compound; symmetry; case; functional; remark; highest Γ-point phonon frequency [1/cm]
Ag2 La1; P6/mmm, hexagonal; keeping the LaCu2 lattice; PBEsol; without LO-TO splitting; 275